DFT results

HfSi₃C₄ in #115 by PBEsol (remark: doubtful) => hole effective mass (harmonic mean over directions) 0.728 m₀
anatase-type tin(IV) oxide, +2.4% biaxial (001) strain at constant perpendicular cell length by PBE+D3 (remark: doubtful) => hole effective mass (harmonic mean over directions) 2.997 m₀
GaK₂BO₄ in #216 by r2SCAN+SOC (remark: doubtful) => hole effective mass (harmonic mean over directions) 2.083 m₀
anatase (titanium(IV) oxide) by r2SCAN+rVV10 => hole effective mass (harmonic mean over directions) 1.432 m₀ [experimental value: hole mass = 0.8 m_e (anatase)]
HfSnSi₂O₈ in #44, -0.8% (001) biaxial strain by PBEsol => hole effective mass (harmonic mean over directions) 1.534 m₀, E_strained − E_unstrained 1.707 meV atom⁻¹, mean in-plane stress σ∥ (positive = tensile) -3.001 GPa
CuLu₃S₃Te₂ in #189, +3% (10-10) biaxial strain by PBEsol+D3 (remark: doubtful) => hole effective mass (harmonic mean over directions) 0.739 m₀
AlInN₂ in #156, +1.5% (0001) biaxial strain by r2SCAN+D3(BJ) => hole effective mass (harmonic mean over directions) 0.497 m₀, E_strained − E_unstrained 5.842 meV atom⁻¹, mean in-plane stress σ∥ (positive = tensile) 4.766 GPa
AlScYN₃ in #44 by PBE => hole effective mass (harmonic mean over directions) 0.388 m₀
Sn2Ge6Se5Te3 in Pm by LDA => hole effective mass (harmonic mean over directions) 0.311 m₀
MoHfGaAlO₈ in #8, -2.4% (010) biaxial strain by GLLB-SC (remark: doubtful) => hole effective mass (harmonic mean over directions) 7.289 m₀
ZnBeS₂ in #160, +2% (0001) biaxial strain by AM05 => hole effective mass (harmonic mean over directions) 0.484 m₀, E_strained − E_unstrained 7.100 meV atom⁻¹, mean in-plane stress σ∥ (positive = tensile) 3.175 GPa
Al₂BiLaO₆ in #121 by LAK (remark: doubtful) => hole effective mass (harmonic mean over directions) 1.355 m₀
diarsenic tritelluride, isolated sheet, +1.2% in-plane biaxial strain by PBE => hole effective mass (harmonic mean over directions) 0.417 m₀, E_strained − E_unstrained 1.288 meV atom⁻¹, mean in-plane 2D stress (positive = tensile) 0.524 N/m
high quartz (silicon(IV) oxide), +0.75% (10-10) biaxial strain by PBE (remark: doubtful) => hole effective mass (harmonic mean over directions) 2.704 m₀
Al₃AsSb₂ in #8 by RPBE => hole effective mass (harmonic mean over directions) 0.202 m₀
Zn₃Cs₂N₂Se in #191 by PBE => hole effective mass (harmonic mean over directions) 0.592 m₀
Ge₂SeTe, isolated sheet, uniaxial ΔL/L0 = +2% along the in-plane direction orthogonal to a shortest lattice vector by r2SCAN+rVV10 => hole effective mass (harmonic mean over directions) 0.163 m₀, E_strained − E_unstrained 0.788 meV atom⁻¹, uniaxial stress (tension positive) 0.649 N/m
SnHfS₃Se in #156, +1.2% strain applied along the [1-100] axis by optB88-vdW => hole effective mass (harmonic mean over directions) 0.319 m₀
Al₅P₃Sb₂ in #160 by SCAN => hole effective mass (harmonic mean over directions) 0.259 m₀
K2CO3 in P63/mmc by mBJ (remark: doubtful) => hole effective mass (harmonic mean over directions) 4.870 m₀
gadolinium scandium oxide in #25 by PBE (remark: doubtful) => hole effective mass (harmonic mean over directions) 1.107 m₀
TaBiCa₂O₆ in #25 by r2SCAN+rVV10 (remark: doubtful) => hole effective mass (harmonic mean over directions) 1.209 m₀
TiZrPbSrO₆ in #25, +3% strain applied along the [001] axis by PBE => hole effective mass (harmonic mean over directions) 0.579 m₀, E_strained − E_unstrained 1.407 meV atom⁻¹, uniaxial stress (+ tensile, − compressive) 1.056 GPa
AuAlO3 in C2/c by PBEsol => hole effective mass (harmonic mean over directions) 1.744 m₀
TiPbBa₂O₆ in #25 by PBEsol (remark: doubtful) => hole effective mass (harmonic mean over directions) 2.174 m₀
Sr₂H₂ClBr in #99 by r²SCAN => hole effective mass (harmonic mean over directions) 0.849 m₀
LaYAl2O6 in I-42m by PBE (remark: doubtful) => hole effective mass (harmonic mean over directions) 1.094 m₀
AlBN₂ in #38, pressurized to 1 GPa by rev-vdW-DF2 => hole effective mass (harmonic mean over directions) 1.171 m₀
Mg₂STe in #123, pressurized to 4 GPa by PBE (remark: doubtful) => hole effective mass (harmonic mean over directions) 0.362 m₀
HfS2, sheet by PBEsol => hole effective mass (harmonic mean over directions) 0.246 m₀
SnSiO₄ in #65 by r2SCAN+D3(BJ) => hole effective mass (harmonic mean over directions) 1.366 m₀
PtHfS₄ in #10, +0.75% (100) biaxial strain by PBE+D3(BJ) => hole effective mass (harmonic mean over directions) 0.595 m₀, E_strained − E_unstrained 0.956 meV atom⁻¹, mean in-plane stress σ∥ (positive = tensile) 1.090 GPa